A Hg-for-Ga substitution in rhombohedral GaCr3N [R-3m] (1-in-7 replacement) was studied in SevenNet-l3i5 (machine-learned potential), where its substitution energy equals 1.23 eV.
Within HSE06, rhombohedral ZnHg4Se2Te3 (11-20) [R3m] (film 6.6 angstroms in thickness) is found to have a theoretical band gap of 1.55 eV.
A Bi-for-Ge substitution in monoclinic GeSi4C4Sn [Cm] (1-in-5 replacement) was studied in PBEsol, where its density of states within about 0.4 eV of the Fermi level equals 0.138 states/eV per atom.
Within vdW-DF, the (100) surface of AuAg8 [I4/mmm] (4.3 Å film) (remark: doubtful: it includes the strain energy of another functional's geometry) is found to have a surface energy of 0.93 J/m².
cubic NiK2F6 (110) [Fm-3m] (film 11.4 angstroms in thickness) was studied in PBEsol+U, where its ionization potential equals 8.35 eV.
Within HSE06+D3(BJ), a Se-for-S substitution (site 3 of 5) in trigonal Ti4ZrS10 [P-3m1] (1-in-30 replacement) is found to have a theoretical widest gap near the Fermi level of 0.492 eV and a theoretical gap between filled and empty levels of 0.492 eV.
Within BLYP, orthorhombic Ga2Al2La3 [Immm] is found to have a volume of 28.8 Å³ per atom.
The (10-10) surface of TaW6 [R-3] (3.4 Å film) was studied in r2SCAN, where its mean distance to the nearest neighbour equals 2.529 Å, its distance between the film's outermost nuclei equals 2.604 Å and its shortest distance between two atoms equals 2.442 Å.
A neutral Ga antisite on the Si site (site 2 of 2) in rhombohedral GaCuSi2O6 [R3] (40-atom supercell, referenced to the pure elements) was studied in MS-PBEl (remark: doubtful: it includes the strain energy of another functional's geometry), where its defect formation energy equals 1.94 eV.
Within r2SCAN+SOC, a Hf-for-Zr substitution (site 1 of 3) in trigonal Al2MoZr3N2 [P3m1] (1-in-12 replacement) is found to have a density of states within about 0.4 eV of the Fermi level of 0.414 states/eV per atom.
Within PBEsol, a neutral Te-site vacancy (site 2 of 2) in rhombohedral La4AsTe3 [R-3m] (32-atom simulation cell) is found to have a density of states within about 0.4 eV of the Fermi level of 0.620 states/eV per atom.
Within r2SCAN, a neutral Cr interstitial in tetragonal CrZrBa2O6 [I4/mmm] (30-atom simulation cell) is found to have a largest shift of a host atom of 0.541 Å.